Computed values

[r²SCAN] LuPd2Si2 [I4/mmm] (remark: not checked against measurements): contribution of open sheets to the total Fermi surface area = 76 %, Sh,closed/SFS (area ratio, closed hole pockets to total Fermi surface) = 24 %
[r2SCAN+rVV10] freestanding (111)-oriented Hf0.5Zr0.5O2 thin film 5 cation layers thick, cut from the ferroelectric orthorhombic Pca2_1 phase, polar c axis, alternating Hf and Zr planes, under +3% biaxial strain, clean surfaces (remark: not checked against measurements): ΔE_bulk of the parent crystal at the same strain vs. the strain-free m-phase (P21/c) = 100.4 meV per cation, vacuum level offset ΔE_vac (positive polar face minus negative polar face) = -0.53 eV
[r2SCAN ΔSCF on r2SCAN+rVV10 geometries] pristine NiSi(010) in the Pnma setting with b as the smallest lattice parameter, surface Ni atom (bonded to 4 Si, and to Mg of the adsorbate; level with the adsorbate-free surface's top heavy atom) beside reacted MgCp2 (split into C5H5Mg (on Ni) and C5H5 (on Ni and Si)), 0.89 nm⁻² coverage (remark: its lab check passed, but had no case like this; the thin slab distorts; the surface is metastable, as it has a lower form; its calibration, in a metal, may not carry over; other products may be lower): binding energy Eb of the nickel 2p3/2 level with respect to the Fermi energy after calibration to one experimental line = 853.09 eV
[transition-state theory on rev-vdW-DF2//r2SCAN+rVV10] model of the native oxide film on cobalt, wurtzite CoO(0001) with bridging OH at a surface density of 5.7 nm⁻², reaction Ru(dmbd)(CO)3 → C9H9O3Ru* + H* (by C-H scission; Ru(dmbd)(CO)3 = tricarbonyl(2,3-dimethylbutadiene)ruthenium), 1.40 nm² surface unit cell, gas-phase pressure of 10 Pa (remark: this method missed its lab check on sticking probabilities; a by-product's leaving isn't counted; a lower path may exist; the product can fall back, so it assumes a further step that takes 1 s; this method nearly closes the oxide's gap; with estimated vibrations): log10(net TOF / s⁻¹) at 150 °C, without competing reactions = -15.7, log10(net TOF / s⁻¹) at 250 °C, without competing reactions = -15.6, log10(net TOF / s⁻¹) at 350 °C, without competing reactions = -15.5, log10(net TOF / s⁻¹) at 450 °C, without competing reactions = -15.4
[PBE0-D3(BJ)//ωB97X-D3(BJ)] gaseous Sc(SiMe3)Cl2, name: dichloro(trimethylsilyl)scandium (remark: not checked against measurements): vertical ionization potential = 8.00 eV, first adiabatic ionization energy (cation relaxes to a rearranged structure) = 7.06 eV, vertical electron affinity (VEA) = 1.38 eV, EA_ad = 1.67 eV, vertical detachment energy of the anion = 1.95 eV
[r²SCAN] an extra Cu atom in amorphous SrTiO3, charge +2, mean over cells (remark: a learned potential made the glass): Bader charge of Cu at the migration saddle point = 0.96 e, saddle-point net spin moment for migration = 1 μB, NN distance of Cu (migration transition state, TS) = 1.77 Å, E_strain of the glass (transition state of migration) = 3.29 eV
[CCSD(T)//ωB97X-D3(BJ)] electron-attachment-induced fragmentation of vapor-phase TiCl2(NH3) into TiCl(NH3)⁻ and neutral Cl (remark: not checked against measurements): thermodynamic threshold (T = 0 K) = 4.55 eV
[harmonic transition-state theory on RPBE//rev-vdW-DF2] surface step RhHCl2* + H* → RhCl2* + H2* on the (111) face of rhodium (remark: only an estimate, as no saddle converged): log10(kf/s⁻¹) at 200 °C, per site at unit coverages = 7.8, log10(kf/s⁻¹) at 300 °C, per site at unit coverages = 8.8, log10(kf/s⁻¹) at 400 °C, per site at unit coverages = 9.4, log₁₀(k_−1/s⁻¹), reverse step, per site with θ = 1 for each reacting adsorbate, T = 300 °C = 12.3
[PBEsol on r2SCAN geometries] α-quartz SiO2(0001) with 9.7 geminal silanols per nm², then modified (added HF: 0.7 per nm²), recoil ejection of F from the surface, outward normal impulse on the fluorine atom, bound to 1 surface silicon atom and recessed 2.44 Å from the highest atom, 1.44 nm² simulation cell at 0 K (remark: not checked against measurements): neutral F removal energy at frozen geometry = 7.37 eV
[HSE06] P42/nmc tetragonal Hf0.5Zr0.5O2 containing 12.5% lutetium and 12.5% niobium on the metal sites, fully relaxed Hf12Zr12Lu4Nb4O64 supercell, one special quasi-random structure (remark: not checked against measurements): shortest pseudocubic lattice parameter = 5.085 Å, intermediate pseudocubic lattice constant = 5.100 Å, pseudocubic long-axis length = 5.190 Å
[transition-state theory on HSE06-D3(BJ)//r2SCAN+rVV10 with a ωB97M-V cluster correction] (2×1)-reconstructed Si(100) surface with each dimer atom capped by a single H, etch step (*Si)2(*SiH)CH + HCl(g) → (*Si)(*SiH)CH2 + *SiCl (HCl breaking the C-Si back bond; C in place of the reacting Si atom), 1.18 nm² surface cell (remark: r2SCAN+rVV10 missed its lab check on barriers): log10 of the elementary-step rate per free surface site in s⁻¹ from the gas at p = 1 Torr and T = 25 °C = -17.1, log10 of the elementary-step rate per free surface site in s⁻¹ from the gas at p = 1 Torr and T = 250 °C = -8.5, log10 of the elementary-step rate per free surface site in s⁻¹ from the gas at p = 1 Torr and T = 600 °C = -3.8, common logarithm of the rate coefficient in s⁻¹ for crossing the barrier from the adsorbed state at 25 °C = -11.3, common logarithm of the rate coefficient in s⁻¹ for crossing the barrier from the adsorbed state at 250 °C = -1.3
[r²SCAN] wurtzite AlN [P63mc], N on the Al site, total spin moment of 0 μB in the +2 charge state and 1 μB in the +1 charge state: offset ΔQ of the potential energy curve minima for charge states +2 and +1 = 2.97 amu^½ Å, largest atom displacement on changing charge state, +2/+1 = 0.52 Å
[PW6B95-D3(BJ)//ωB97X-D3(BJ)] reactant complex of the gas-phase oxidative addition Ru(tmm)(CO)2 + N2H4 → Ru(NH2)2(tmm)(CO)2, singlet; tmm: trimethylenemethane (remark: not checked against measurements): relative enthalpy at 298 K (vs. separated reactants) = -118.6 kJ mol⁻¹
[ωB97X-D3(BJ)] gaseous MoO2(SiH2F)F (remark: a species has a lower, rearranged form): dipole moment = 1.37 D
[HSE06-D3(BJ)//r2SCAN+rVV10] amorphous HfO2 film surface with an areal OH density of 6.7/nm², inhibitor layer of 1-hexyne (bound by BuCCH + OH* → C6H9* + H2O), 1.19 nm² supercell (remark: r2SCAN+rVV10 missed its lab check on layers' densities and losses; one patch of a glass that a learned potential made; the full layer is unfavourable at 200 °C and 100 Pa): reaction energy per added molecule from 4.2 to 5 per nm² = 0.71 eV, reaction energy per added molecule from 5 to 5.9 per nm² = 1.04 eV
[harmonic transition-state theory on rev-vdW-DF2] H2_ads → 2 H_ads on Mo(110) (C6H6 precoverage = 1.1 nm⁻²), surface cell area 1.75 nm² (remark: this method missed its lab check on clean surfaces' barriers): base-10 logarithm of the forward reaction rate constant in s⁻¹ at 200 °C = 13.0, base-10 logarithm of the forward reaction rate constant in s⁻¹ at 300 °C = 13.1, base-10 logarithm of the forward reaction rate constant in s⁻¹ at 400 °C = 13.1, log₁₀(k_−1/s⁻¹), reverse step, per site with θ = 1 for each reacting adsorbate, T = 300 °C = 4.4, log10(sr) at 300 °C, with sr the reactive sticking coefficient without blocking by the layer = 0.0
[r2SCAN+rVV10] a-Si2N2O, reaction Si-O + HF → Si-F + H-O of one molecule with one Si-O bond, attack at the Si of one SiO3N1 unit, 1.61 Å bond taken as typical, leaving O shared by 2 Si with a bridging angle of 122° (remark: this method missed its lab check on reaction energies; a learned potential made the glass; the attacked bond doesn't fully break): Gibbs free energy of reaction at 25 °C with each gas at 1 bar = 1.34 eV, Gibbs free energy of reaction at 400 °C with each gas at 1 bar = 1.92 eV, Gibbs free energy of reaction at 900 °C with each gas at 1 bar = 2.67 eV
[r²SCAN] Cl-for-Rh substitution at the coincidence-site-lattice interface of RhAl(110) with O-terminated α-quartz SiO2(0001), one solute per 1.25 nm² of interface, lattice-matched at 10:6 surface cells with a 0° twist, mismatch strain of 0.9% and -1.1% taken up by SiO2 (remark: not checked against measurements; an idealized interface, with no sites tried inside the SiO2; the partner has distorted; the solute relaxes over 1 Å off that site): energy of the solute at its most stable segregation site minus that on a substitutional site in bulk RhAl = -6.34 eV
[optB88-vdW//rev-vdW-DF2] cyclo[C(CH2CH3)(O)CCCHCH] adsorbed on Ru(10-15) (remark: the same calculation in rev-vdW-DF2 missed its lab check): formation energy relative to CH4(g), H2O(g) and H2(g) = 5.97 eV
[ωB97X-D3(BJ)] gaseous ZrH2Cl⁻, triplet, anion of: chlorodihydridozirconium (remark: a ground state's spin is unsure): mode 1 harmonic frequency (6 modes sorted low to high) = 133 cm⁻¹, mode 2 harmonic frequency (6 modes sorted low to high) = 227 cm⁻¹, mode 3 harmonic frequency (6 modes sorted low to high) = 307 cm⁻¹, mode 4 harmonic frequency (6 modes sorted low to high) = 485 cm⁻¹, mode 5 harmonic frequency (6 modes sorted low to high) = 1305 cm⁻¹, mode 6 harmonic frequency (6 modes sorted low to high) = 1416 cm⁻¹
[PBEsol] β-Si3N4(0001) covered with NH2 (6.0 nm⁻²) and NH (6.0 nm⁻²), band of the rock of CH2 bonded to C and N (mixed with the rock of CH3 bonded to C; the higher in wavenumber of 2 such; one mode per cell) at the reacting site after the step N-H* + Hf(NEtMe)4 → N-Hf(NEtMe)3* + HNEtMe, cell area 1.5 nm² (remark: not checked against measurements; the product may have lower forms): absolute IR intensity A per cell (E-field perpendicular to the surface) = 0.5 km/mol
[optB88-vdW on rev-vdW-DF2 geometries] bare TiN(100) surface, ordered monolayer of the thiol C10H5F17S (R-SH → RS* + ½ H2, R = 1H,1H,2H,2H-perfluorodecyl), Γ = 3.2 molecules nm⁻², 2/cell (remark: not checked against measurements): energy change per molecule on reaction of the gas with the uncoated surface (negative if energy is released) = -2.47 eV
[rev-vdW-DF2] the reaction Al(CH3CH(CH2)CH3)3Cl* → Al(CH3CH(CH2)CH3)2Cl* + CH3CH(CH2)CH3* on Al-terminated Al3Ta(110) (remark: this method puts whole depositions too far uphill; a pose with a barely broken bond is lower): ΔEr (each adsorbed species calculated separately) = -0.51 eV
[r2SCAN + Landauer transport] CsCl-type RuAl Σ5(210)[001] STGB decorated with H interstitials, with 0.84 solute atoms per square nanometre (remark: this method missed its lab check on pure metals' clean boundaries; may not be converged): RA_doped − RA_clean = 0.13 fΩ m², area-normalized resistance = 1.94 fΩ m², mean electron reflection probability = 72.1 %, Landauer conductance per unit area = 0.3726 ×10¹⁵ S/m²
[r2SCAN + transition-state theory] H_i in a-In-Zn-O (In:Zn = 1:2), site-averaged value (remark: a learned potential made the glass; not checked against measurements): log10 k_hop(100 °C) in s⁻¹, minimum-Ea H⁺ transfer to a neighbouring O, defect charge +1 = 3.6, log10 k_hop(250 °C) in s⁻¹, minimum-Ea H⁺ transfer to a neighbouring O, defect charge +1 = 6.4, log10 k_hop(400 °C) in s⁻¹, minimum-Ea H⁺ transfer to a neighbouring O, defect charge +1 = 8.0
[r²SCAN] HfSiO4 [I41/amd], P on Si's site next to interstitial H, charge -2, C1 symmetry, local vibrational mode: the highest of 2, mainly a stretch of Si-H (remark: the structure may be metastable in r2SCAN; rough, as the stretch pulls hard on its neighbours): Δω_harm (H→D at the defect) = -579.3 cm⁻¹, ratio of harmonic wavenumbers before and after replacing the H atom in the defect with deuterium = 1.391
[HSE06] V_O + N near the interface of a-HfO2 on a-InGa3Zn2O8, distance from interface 2 into the amorphous HfO2: 0.1 Å (remark: one site in one model; the glass itself may hold the carrier; includes a wider rearrangement of the stack; this method missed its lab check): +1/-1 trap level above the valence band edge of amorphous InGa3Zn2O8 = 2.36 eV
[r2SCAN on r2SCAN+rVV10 geometries] Ir(111) with a quarter monolayer of O adsorbed at fcc hollows in a (2×2) pattern, C atom (bonded to 3 C and Ru; one of 2 alike) of intact adsorbed Ru(EtCp)2, 0.98 nm⁻² coverage (remark: partly dissociated, with a bond stretched by over 18%; the hole is probably overscreened in this small cell): final-state partial charge on C from Bader analysis, including the charge of the core hole = -1.19 e, Bader electrons gained by the adsorbate upon core-hole creation (overestimates the charge transfer) = 0.49
[ωB97M-V//ωB97X-D3(BJ)] gas-phase ion-pair formation e⁻ + AlMe(OtBu) → Al(OtBu)⁺ + CH3⁻ + e⁻ (remark: not checked against measurements): thermodynamic threshold (T = 0 K) = 9.79 eV
[DD-PBE0] oxygen interstitial in a-In2O3, site average, EF at the conduction-band edge, referenced to ½O2 (remark: a learned potential made the glass; not checked against measurements, and a related check on crystals missed): energy of formation for charge state 0 = 0.84 eV, energy of formation for charge state -2 = -0.59 eV
[HSE06] alpha-GeTe [R3m], Ir on Ge's site, with the pure elements as reservoirs (remark: a hybrid suits this metal reservoir poorly; not checked against measurements): defect formation enthalpy with the Fermi energy at midgap = 0.56 eV, most stable charge state with the Fermi level at midgap = -3 e, E_f(q = +1, EF = E_VBM) = 0.36 eV, E_f(q = -3, EF = E_VBM) = 1.66 eV
[HSE06 ΔSCF on r2SCAN+rVV10 geometries] am-InGaZnO4 with a surface OH concentration of 6.9 per nm², Zn atom (bonded to 2 C, and to O of the surface) of intact adsorbed ZnMe2, 0.86 nm⁻² coverage (remark: its lab check passed, but had no case like this; one small patch, and a learned potential made the glass; the surface is metastable, as it has a lower form): Zn 2p3/2 CLS relative to the substrate component = 0.57 eV